First-principles data

Task: estimate the r²SCAN result for SrHfV2O8 [P-1].
Answer: theoretical density 5.69 g/cm3, E_compound − E_competing phases 35 meV per atom and cohesive energy E_c 6.40 eV atom⁻¹

Task: estimate the r2SCAN+rVV10 result for CuMgCdInTe4 [I-4].
Answer: theoretical density 5.38 g/cm3, E_compound − E_competing phases 14 meV per atom and cohesive energy E_c 3.03 eV atom⁻¹

Task: estimate the r2SCAN+rVV10 result for AgCl [P4/nmm].
Answer: theoretical density 5.84 g/cm3 and cohesive energy E_c 2.87 eV atom⁻¹
When AgCl (Fm-3m) is measured, the cohesive energy is 533.3 kJ/mol (298 K). When AgCl (rock salt, Fm-3m) is measured, the density is 5.589 g/cm³ (293 K, X-ray).

Q: What does r2SCAN+rVV10 give for CuMg2ScTe4 [I-42m]?
A: The theoretical density is 4.37 g/cm3, the E_compound − E_competing phases is 119 meV per atom and the cohesive energy E_c is 3.61 eV atom⁻¹.

Q: What does r²SCAN give for TiMo8 [I4/mmm]?
A: The theoretical density is 9.62 g/cm3, the cohesive energy E_c is 5.61 eV atom⁻¹ and the Fermi-level density of states is 0.486 per eV per atom.

Q: What does r2SCAN+U+rVV10 give for alpha-BiFeO3?
A: The theoretical density is 8.42 g/cm3 and the E_compound − E_competing phases is -6 meV per atom.
Measurements on it find a density of 8.31 g/cm³ (polycrystal, pycnometer).

Task: estimate the r2SCAN+rVV10 result for Sc4Te4Se [C2/m].
Answer: theoretical density 5.44 g/cm3, E_compound − E_competing phases 34 meV per atom, cohesive energy E_c 4.78 eV atom⁻¹ and Fermi-level density of states 0.44 per eV per atom

Task: estimate the PBEsol result for K6Ca4Mn10Sn3Sb7 [P4mm].
Answer: theoretical density 4.63 g/cm3, E_compound − E_competing phases 212 meV per atom and Fermi-level density of states 0.32 per eV per atom

Task: estimate the r²SCAN result for Mg3B7 [P6/m].
Answer: theoretical density 2.50 g/cm3, cohesive energy E_c 4.89 eV atom⁻¹ and Fermi-level density of states 0.253 per eV per atom

Task: estimate the rev-vdW-DF2 result for GeS [Cmcm].
Answer: theoretical density 4.29 g/cm3 and E_compound − E_competing phases 41 meV per atom
Experiment gives GeS (amorphous) a density of 3.31 g/cm³ (red-brown form, specific gravity).

Task: estimate the rev-vdW-DF2 result for Li3ScMo2Rh6 [Immm].
Answer: theoretical density 8.72 g/cm3, E_compound − E_competing phases 12 meV per atom and Fermi-level density of states 0.336 per eV per atom

Q: What does r2SCAN+rVV10 give for sphalerite ZnTe?
A: The theoretical density is 5.70 g/cm3, the E_compound − E_competing phases is -363 meV per atom and the cohesive energy E_c is 2.63 eV atom⁻¹.
Experiment gives ZnTe (F-43m) a density of 5.64 g/cm³ (zincblende) and a cohesive energy of 104.6 kcal/mol, or 2.268 eV per atom (atomization energy per formula unit).